First-principles data

Crystal & Theory & Remark & Forward energy barrier measured from the nearest reactant-side minimum along the reaction path [eV] & Reverse barrier height measured from the first local minimum past the saddle point [eV] \\
\hline
reaction Al(N(CH3)2)Cl* → Al(N(CH3)2)* + Cl* on IrAl(110) & non-spin-polarized r2SCAN+rVV10//rev-vdW-DF2 in VASP & the same calculation in rev-vdW-DF2 missed its lab check; these minima needn't be the lowest & 0.225 & 0.176 \\
conversion of the ring species cyclo[CCH(O)CHCHCHCH]* to cyclo[CCCH(O)CHCHCH]* with release of H* onto Ru(10$\bar{1}$1) & non-spin-polarized r2SCAN+rVV10//rev-vdW-DF2 in VASP & the same calculation in rev-vdW-DF2 missed its lab check; these minima needn't be the lowest & 0.499 & 0.490 \\
the reaction BH2* → BH* + H* on Ir(111) & non-spin-polarized r2SCAN+rVV10//rev-vdW-DF2 in VASP & the same calculation in rev-vdW-DF2 missed its lab check; these minima needn't be the lowest & 0.030 & 0.444 \\
the reaction CCHCHCHCHCO* → CHCHCHCHC* + CO* on Rh(111) & non-spin-polarized r2SCAN+rVV10//rev-vdW-DF2 & the same calculation in rev-vdW-DF2 missed its lab check; these minima needn't be the lowest & 0.234 & 1.558 \\
SiH$_2$F(ads) → SiH$_2$(ads) + F(ads) on the W(110) surface & non-spin-polarized r2SCAN+rVV10//rev-vdW-DF2 in VASP & the same calculation in rev-vdW-DF2 missed its lab check; these minima needn't be the lowest & 0.196 & 0.293 \\
reaction Ti(N(CH3)2)2(NH2)* → Ti(N(CH3)2)(NH2)* + N(CH3)2* on TiN(100) & non-spin-polarized r2SCAN+rVV10//rev-vdW-DF2 & the same calculation in rev-vdW-DF2 missed its lab check; these minima needn't be the lowest & 1.427 & 0.732 \\
reaction RuH(PF3)* → Ru(PF3)* + H* on CsCl-type RuSi(110) & non-spin-polarized r2SCAN+rVV10//rev-vdW-DF2 in VASP & the same calculation in rev-vdW-DF2 missed its lab check; these minima needn't be the lowest & 0.690 & 0.111 \\
reaction COH* → OH* + C* on IrSi(011) & non-spin-polarized r2SCAN+rVV10//rev-vdW-DF2 in VASP & the same calculation in rev-vdW-DF2 missed its lab check; these minima needn't be the lowest & 1.034 & 1.148 \\
CH$_2$CHC* decomposition to CHCHC* + H* on Al$_3$Ti(110) & non-spin-polarized r2SCAN+rVV10//rev-vdW-DF2 & the same calculation in rev-vdW-DF2 missed its lab check; these minima needn't be the lowest & 0.898 & 1.132 \\
CHCHO* → HCO* + CH* on Mo(110) & non-spin-polarized r2SCAN+rVV10//rev-vdW-DF2 in VASP & the same calculation in rev-vdW-DF2 missed its lab check; these minima needn't be the lowest & 0.458 & 1.095 \\
BCl$_3$(ads) → BCl$_2$(ads) + Cl(ads) on the Cu(111) surface & non-spin-polarized r2SCAN+rVV10//rev-vdW-DF2 in VASP & the same calculation in rev-vdW-DF2 missed its lab check; these minima needn't be the lowest & 0.171 & 0.439 \\
Al(CH$_3$)$_2$Br* decomposition to Al(CH$_3$)$_2$* + Br* on Al$_3$Ta(110) & non-spin-polarized r2SCAN+rVV10//rev-vdW-DF2 in VASP & the same calculation in rev-vdW-DF2 missed its lab check; these minima needn't be the lowest & 0.130 & 0.062 \\